Calculated properties

* Ge1 I3 Na1 (Pm-3m): HSE06@PBE calculated min. direct gap 0.615 eV